Crystal	System	Theory	Remark	Result
polar orthorhombic HfO2 (space group 29) with cation-site Tm at 12.5% and compensating O vacancies on 3.12% of the O sublattice	stress-free, one quasi-random Hf28Tm4O62 cell, lowest unconstrained path found for polarization reversal in 32 formula units	HSE06 on r²SCAN+rVV10 geometries	not checked against measurements	polarization switching barrier 32.3 meV per formula unit
Sr,W-codoped polar orthorhombic ZrO2 (Pca2₁) with 3.12% Sr and 3.12% W on the cation sites	stress-free, one quasi-random Zr30SrWO64 cell, lowest unconstrained path found for polarization reversal in 32 formula units	r²SCAN	not checked against measurements	polarization switching barrier 13.0 meV per formula unit
Ba,Nb-codoped polar orthorhombic ZrO2 (Pca2₁) with 6.25% Ba and 12.5% Nb on the cation sites	stress-free, one quasi-random Zr26Nb4Ba2O64 cell, lowest unconstrained path found for polarization reversal in 32 formula units	r²SCAN	not checked against measurements	polarization switching barrier 4.1 meV per formula unit
hexagonal wurtzite ZnO having Na on 8.33% of its cation sites and compensating vacancies on 4.17% of its O sites	stress-free, one quasi-random Zn44Na4O46 cell, uniform polarization reversal through the layered hexagonal structure	PBEsol	not checked against measurements	polarization switching barrier 95.0 meV per formula unit; reaction energy of polarization switching, E_final − E_initial, without dopant rearrangement -4.1 meV per formula unit; half the switched polarization along c 79.2 μC cm⁻²
w-AlN:(Ti,C) with Ti substituting 8.33% of cations and C substituting 8.33% of anions	stress-free, one quasi-random Al44Ti4C4N44 cell, uniform polarization reversal through the layered hexagonal structure	r²SCAN	not checked against measurements	polarization switching barrier 182.1 meV per formula unit; reaction energy of polarization switching, E_final − E_initial, without dopant rearrangement 8.0 meV per formula unit; half the switched polarization along c 131.9 μC cm⁻²
GaN (wurtzite), Sr content 8.33% and Si content 8.33% of cation sites	stress-free, one quasi-random Ga40Sr4Si4N48 cell, lowest unconstrained path found for polarization reversal in 48 formula units	r²SCAN	not checked against measurements	polarization switching barrier 87.2 meV per formula unit
AlN (wurtzite), Li content 12.5% and Hf content 25% of cation sites	stress-free, one quasi-random Al30Hf12Li6N48 cell, lowest unconstrained path found for polarization reversal in 48 formula units	HSE06 on r²SCAN+rVV10 geometries	not checked against measurements	polarization switching barrier 32.3 meV per formula unit
polar orthorhombic (Pca21) HfO2 with Y on 6.25% of the cation sites and H on 3.12% of the anion sites	stress-free, one quasi-random Hf30Y2O62H2 cell, uniform polarization reversal with the polar and spacer layers swapping roles	r²SCAN	not checked against measurements; another path to the same state is lower	polarization switching barrier 73.0 meV per formula unit